{"compound": "decomposition of surface-bound Al(CH3)Cl to surface-bound Al(CH3) and chlorine adatom on Ru(0001)", "method": "r²SCAN+rVV10//rev-vdW-DF2", "remark": "this method puts whole depositions too far uphill", "ΔE_r (each adsorbed species calculated separately) [eV]": -0.46}
{"compound": "the reaction MoO(CH2CHCHCH2)* → Mo(CH2CHCHCH2)* + O* on Mo(110)", "method": "r²SCAN+rVV10//rev-vdW-DF2", "remark": "this method puts whole depositions too far uphill; close to its periodic image, so may depend on the cell's size", "ΔE_r (each adsorbed species calculated separately) [eV]": 0.03}